Q: What does AM05 give for lanthanum platinum tin silicide (LaPtSn2Si) [#107]?
A: The volume is 22.4 Å^3/atom.

Q: What does PET-OMat-S (machine-learned potential) give for Sc3CuO [Cmcm] (+2% uniaxial strain along [100], other dimensions held)?
A: The strain energy is 3.006 meV per atom and the uniaxial stress σ (positive in tension) is 2.861 GPa.

Task: estimate the PBEsol+DMFT result for the Ru-Pt compound RuPt [#123].
Answer: maximum PM-phase persistent d-shell moment 0.261 μB, largest equal-time local magnetic moment of any d shell 1.618 μB and quasiparticle mass renormalization 1.201

Q: What does r²SCAN give for the Mn-Fe-Ni compound MnFe5Ni2 [#131]?
A: The average DOS within approximately ±0.4 eV of the Fermi level is 0.790 states/eV per atom, the spin polarization near EF is -64.18 %, the largest on-site spin moment is 3.259 μB and the relative energy E_rel (reference: I4/mmm ordering) is -15.76 meV per atom.

Task: estimate the MACE-MPA-0 (machine-learned potential) result for Al1 N4 P1 Zn2 [#82].
Answer: shear modulus (VRH average) 84.42 GPa, VRH-averaged elastic modulus E 215.0 GPa, stiffness matrix element C11 239.4 GPa, stiffness matrix element C12 120.6 GPa, stiffness matrix element C13 130.2 GPa and stiffness matrix element C33 189.3 GPa

Q: What does PBEsol give for MgZn4SSe4 [R3m] (-1.5% biaxial strain in the (10-10) plane)?
A: The calculated direct band gap is 1.387 eV.

Q: What does rMS-RPBEl give for Ba5 Bi1 O2 P1 [#8]?
A: The calculated direct band gap is 1.381 eV.

Q: What does WC give for the Nb-Co-Ni-Al compound NbCoNiAl [#215] (remark: doubtful: it includes the strain energy of another functional's geometry)?
A: The ΔHf is -0.43 eV atom⁻¹.

Q: What does PET-OMat-S (machine-learned potential) give for the Cu-Ag-Sn compound Cu3Ag2Sn [#38] (ε = +3.6% along [100], all other strain components zero)?
A: The strain energy is 6.927 meV per atom and the uniaxial stress σ (positive in tension) is 3.863 GPa.

Q: What does r²SCAN give for the Pd-Au-Sn compound PdAu2Sn4 [#166] (in the PdAu2In4 lattice)?
A: The average DOS within approximately ±0.2 eV of the Fermi level is 0.382 states/eV per atom.

Q: What does PBEsol give for marcasite-type NiSe2 [#58]?
A: The Debye temperature from elastic constants is 294.9 K.
Measurements on NiSe2 (Pa-3) find a Debye temperature of 297 K (calorimetric).

Task: estimate the PBEsol result for CrPt4CoP [P4/mmm] (remark: doubtful).
Answer: net spin moment 0.30 Bohr magnetons per atom